Simulation summary

Formula  Symmetry  Method  Result
intermetallic Au2InGa2  P6_3/mmc, #194  r2SCAN  root mean square Fermi velocity 9.93 10⁵ m/s; plasma frequency along the a axis 7.20 eV; plasma frequency ω_p along b 7.20 eV; plasma frequency along the c axis 4.52 eV
rhodium germanide (Rh2Ge)  Pnma, #62  r2SCAN  root mean square Fermi velocity 2.38 10⁵ m/s
intermetallic Mg2Pd3In  R-3m, #166  r2SCAN  root mean square Fermi velocity 7.25 10⁵ m/s; plasma frequency along the a axis 4.10 eV; plasma frequency ω_p along b 4.10 eV; plasma frequency along the c axis 5.98 eV
intermetallic NbNi5Cu2  I4/mmm, #139  r2SCAN  root mean square Fermi velocity 2.59 10⁵ m/s; plasma frequency along the a axis 3.15 eV; plasma frequency ω_p along b 3.15 eV; plasma frequency along the c axis 3.49 eV
WC-type vanadium mononitride  -  r2SCAN  root mean square Fermi velocity 2.99 10⁵ m/s; plasma frequency along the a axis 1.69 eV; plasma frequency ω_p along b 1.69 eV; plasma frequency along the c axis 1.49 eV
Nb3Te2  I4/mmm  r2SCAN  root mean square Fermi velocity 5.50 10⁵ m/s; plasma frequency along the a axis 4.90 eV; plasma frequency ω_p along b 4.90 eV; plasma frequency along the c axis 1.22 eV
Sr3Ta5O15  P4/mbm  r2SCAN  root mean square Fermi velocity 4.67 10⁵ m/s; plasma frequency along the a axis 1.22 eV; plasma frequency ω_p along b 1.22 eV; plasma frequency along the c axis 3.42 eV
hafnium zirconium nitride (HfZr2N)  P6_3/mmc, #194  r2SCAN  root mean square Fermi velocity 3.25 10⁵ m/s; plasma frequency along the a axis 3.80 eV; plasma frequency ω_p along b 3.80 eV; plasma frequency along the c axis 2.94 eV
Th3P4-type La3Se4  -  r2SCAN  root mean square Fermi velocity 1.96 10⁵ m/s; plasma frequency along the a axis 2.00 eV; plasma frequency ω_p along b 2.00 eV; plasma frequency along the c axis 2.00 eV
cobalt zinc silicide (Co4ZnSi3)  R3, #146  r2SCAN  root mean square Fermi velocity 1.92 10⁵ m/s; plasma frequency along the a axis 1.36 eV; plasma frequency ω_p along b 1.36 eV; plasma frequency along the c axis 1.55 eV
Sc2PdAl  P4/mmm  r2SCAN  root mean square Fermi velocity 5.41 10⁵ m/s; plasma frequency along the a axis 4.28 eV; plasma frequency ω_p along b 4.28 eV; plasma frequency along the c axis 3.64 eV
rhombohedral Ni3Se2  R32  r2SCAN  root mean square Fermi velocity 3.71 10⁵ m/s; plasma frequency along the a axis 3.27 eV; plasma frequency ω_p along b 3.27 eV; plasma frequency along the c axis 3.28 eV
intermetallic LiNiSn2  Fm-3m, #225  r2SCAN  root mean square Fermi velocity 7.33 10⁵ m/s; plasma frequency along the a axis 6.17 eV; plasma frequency ω_p along b 6.17 eV; plasma frequency along the c axis 6.17 eV
TiB (titanium monoboride)  Pnma, #62  r2SCAN  root mean square Fermi velocity 4.19 10⁵ m/s; plasma frequency along the a axis 3.32 eV; plasma frequency ω_p along b 5.95 eV; plasma frequency along the c axis 3.59 eV
Mo3Pd  Pm-3n  r2SCAN  root mean square Fermi velocity 3.76 10⁵ m/s; plasma frequency along the a axis 4.94 eV; plasma frequency ω_p along b 4.94 eV; plasma frequency along the c axis 4.94 eV
intermetallic Y2Zn3  Immm, #71  r2SCAN  root mean square Fermi velocity 4.27 10⁵ m/s; plasma frequency along the a axis 2.95 eV; plasma frequency ω_p along b 4.00 eV; plasma frequency along the c axis 5.20 eV
Ta4SiC2  Cmcm  r2SCAN  root mean square Fermi velocity 3.94 10⁵ m/s; plasma frequency along the a axis 3.28 eV; plasma frequency ω_p along b 2.90 eV; plasma frequency along the c axis 2.91 eV
scandium palladium germanide (Sc2PdGe)  Fm-3m, #225  r2SCAN  root mean square Fermi velocity 4.98 10⁵ m/s; plasma frequency along the a axis 4.19 eV; plasma frequency ω_p along b 4.19 eV; plasma frequency along the c axis 4.19 eV
indium selenide (In3Se2)  R-3m, #166  r2SCAN  root mean square Fermi velocity 7.64 10⁵ m/s; plasma frequency along the a axis 3.66 eV; plasma frequency ω_p along b 3.66 eV; plasma frequency along the c axis 3.51 eV
zirconium zinc nitride (Zr2ZnN)  P6_3/mmc, #194  r2SCAN  root mean square Fermi velocity 4.85 10⁵ m/s; plasma frequency along the a axis 4.21 eV; plasma frequency ω_p along b 4.21 eV; plasma frequency along the c axis 2.64 eV
intermetallic YZrSn  I4/mmm, #139  r2SCAN  root mean square Fermi velocity 3.81 10⁵ m/s; plasma frequency along the a axis 3.01 eV; plasma frequency ω_p along b 3.01 eV; plasma frequency along the c axis 2.37 eV
InSb4Te7  P-3m1, #164  r2SCAN  root mean square Fermi velocity 3.14 10⁵ m/s; plasma frequency along the a axis 1.64 eV; plasma frequency ω_p along b 1.64 eV; plasma frequency along the c axis 1.46 eV; in-plane ⟨ω_p⟩ (r2SCAN) 1.64 eV
intermetallic Nb2Pd8Pt  C2/m, #12  r2SCAN  root mean square Fermi velocity 2.47 10⁵ m/s; plasma frequency along the a axis 2.83 eV; plasma frequency ω_p along b 2.69 eV; plasma frequency along the c axis 2.42 eV
D022 vanadium trialuminide  I4/mmm, #139  r2SCAN  root mean square Fermi velocity 2.01 10⁵ m/s; plasma frequency along the a axis 1.12 eV; plasma frequency ω_p along b 1.12 eV; plasma frequency along the c axis 1.33 eV